Simulation summary

ScVIr5B3 in Cmmm by PBE => volume 12.9 Å3/atom
FeCr2Cl6 in No. 58 by r2SCAN+U+rVV10 => net magnetic moment μ 0.44 Bohr magnetons per atom
LiLaRh4B4 in F222 by r2SCAN => formation energy per atom -0.61 eV per atom
MnCo4Ga2Al in No. 139 by r2SCAN => mass per unit volume 8.24 g/cm³, atomisation energy per atom 4.19 eV per atom, DOS at EF 0.67 per eV per atom